DFT results

TaNbRu in Fmm2 by DFT (PBEsol) => arithmetic mean of the Voigt and Reuss shear moduli 66.48 GPa, Hill-averaged Young's modulus 182.8 GPa, Ta2Ru–Nb2Ru mixing energy (I4/mmm endmembers as reference) -2.261 meV atom⁻¹, Hill-averaged Poisson ratio 0.375, polycrystalline longitudinal sound velocity 5.088 km/s, v_t (polycrystal) 2.278 km/s
KAg2 (10-10) surface in P6_3/mmc, 9.9 Å film by hybrid DFT (HSE06) => theoretical band gap E_g 0.00 eV
WRu4Al3 in I4/mmm by HSE12 => average DOS within approximately ±0.4 eV of the Fermi level 0.190 states/eV per atom
BaSi4O9 in P-6c2, Ga substituting for Si (6-fold site), 1 in 8 by DFT-LDA => substitution energy E_sub 5.14 eV
SnPt3SSe7 in P3m1, neutral Se monovacancy (site 4 of 7), 36-atom cell, from the pure elements by DFT (r2SCAN) (remark: doubtful: it includes the strain energy of another functional's geometry) => formation enthalpy 1.81 eV
Ga5N2PAs2 (11-20) surface in R3m, 5.5 Å film by WC (remark: doubtful: the cell's symmetry or starting geometry may have kept it from a lower structure) => ionization potential 5.00 eV
Ta in Im-3m by hybrid DFT (HSE06) => average DOS within approximately ±0.4 eV of the Fermi level 1.083 states/eV per atom
NbSi2 in P3_112, neutral Nb monovacancy, 27-atom cell, Si-rich by DFT (PBEsol) => formation enthalpy 2.13 eV
TaPO5 in P4/nmm by hybrid DFT (HSE06) => theoretical maximum bandgap in the neighbourhood of the Fermi energy 5.488 eV, theoretical HOMO-LUMO gap 5.488 eV
Ruddlesden-Popper Sr3Fe2O6 (101) surface in I4/mmm, 3.7 Å film by AM05 (remark: not the ground state) => ionization potential 3.66 eV
Ni2Zr2Ge3 in P2_1/m, Au replacing Ni, 1 in 8 by TM (remark: doubtful: it includes the strain energy of another functional's geometry) => substitution energy E_sub 1.25 eV
Ti6N5 in C2/m, (110) surface, 12.8 Å film by DFT (r2SCAN) => average DOS within approximately ±0.2 eV of the Fermi level 0.487 states/eV per atom
BaAgAlGe2 in I-4m2, neutral Al-on-Ag antisite defect, 25-atom cell, from the pure elements by AM05 (remark: doubtful: it includes the strain energy of another functional's geometry) => formation enthalpy 0.24 eV
Ba3In5 in P6_3/mmc, Ga replacing In (3-fold site), 1 in 20 by DFT (r2SCAN) => average DOS within approximately ±0.4 eV of the Fermi level 0.484 states/eV per atom
BaCuSi (11-20) surface in P-6m2, 12.3 Å film by DFT (PBEsol) => E_vac − E_F 3.03 eV
Ba3InSb2O9 in P-3m1, neutral Ba vacancy (site 1 of 2), 45-atom cell by SCAN => average DOS within approximately ±0.4 eV of the Fermi level 0.033 states/eV per atom
KNa2Ga3Te6 in C2/m by hybrid DFT (HSE06) (remark: doubtful: it includes the strain energy of another functional's geometry) => formation energy per atom -0.54 eV/atom
LiAgAlGaS4 in I-4 by DFT (PBEsol) => static dielectric constant 8.1
Y4AgSeS2 in P2/m, neutral Se-on-S antisite defect (site 1 of 2), 32-atom cell, from the pure elements by r2SCAN+SOC (remark: doubtful: it includes the strain energy of another functional's geometry) => formation enthalpy 0.54 eV
Li2MgZrSeS3 in Pm by GW (G₀W₀@HSE06) => theoretical band gap E_g 1.97 eV
In7GaAs4Sb4 in Pm, P substituting for As (site 4 of 4), 1 in 8 by DFT-LDA => theoretical HOMO-LUMO gap 0.000 eV
ordered Hf0.375Zr0.5Ti0.125N in R-3m, Se replacing N (next to 3 Hf and 3 Zr), 1 in 16 by DFT (PBEsol) => average DOS within approximately ±0.4 eV of the Fermi level 0.348 states/eV per atom
ZrTiN (010) surface in C2/m, 7.9 Å film by DFT (r2SCAN) => average DOS within approximately ±0.2 eV of the Fermi level 0.747 states/eV per atom
UBC in Cmcm, neutral H at an interstitial site, 24-atom cell by PBEsol+SOC => average DOS within approximately ±0.4 eV of the Fermi level 1.333 states/eV per atom
ordered K0.4Li0.6Br (010) surface in C2/m, 8.4 Å film by SCAN+rVV10 => electron affinity 1.64 eV
SrSi2-type BaSi2, Re replacing Si, 1 in 16 by r2SCANh (remark: doubtful: a hybrid seldom loses a moment, so this one has probably kept a false state from its start) => theoretical maximum bandgap in the neighbourhood of the Fermi energy 0.512 eV, theoretical HOMO-LUMO gap 0.000 eV, total magnetization of the cell 0.000 Bohr magnetons, highest spin magnetic moment among all atomic sites 0.001 Bohr magnetons; vs lab value: undoped BaSi2 (orthorhombic BaSi2 type, Pnma): band gap = 1.3 eV (300 K, indirect)
YGe in Pnma, Al replacing Ge, 1 in 16 by DFT (r2SCAN) => lattice constant a 7.989 Å, b-axis lattice constant 3.948 Å, unit-cell edge length c 5.790 Å, average nearest-neighbor distance at the 9-coordinate dopant site 2.969 Å, per-atom volume change ΔV/V_0 0.571 %
KScSe2 in R-3m, neutral H interstitial, 28-atom cell by hybrid DFT (HSE06) => theoretical maximum bandgap in the neighbourhood of the Fermi energy 2.182 eV, theoretical HOMO-LUMO gap 0.000 eV
Sc4Sb2AsTe in P2/m, Ge replacing As, 1 in 4 by DFT (PBEsol) => substitution energy E_sub 1.08 eV
MoRh2Zn (110) surface in P4/mmm, 7.9 Å film by HSEsol => theoretical band gap E_g 0.00 eV
D019 Co3Pt, neutral B at an interstitial site, 24-atom cell by DFT (PBEsol) => average DOS within approximately ±0.4 eV of the Fermi level 0.918 states/eV per atom, spin polarisation in the vicinity of the Fermi level -51.90 %, total magnetization of the cell 31.64 Bohr magnetons, highest spin magnetic moment among all atomic sites 1.781 Bohr magnetons
SrLu2O4 in I4_1/amd, N replacing O, 1 in 16 by DFT (PBEsol) => substitution energy E_sub 5.52 eV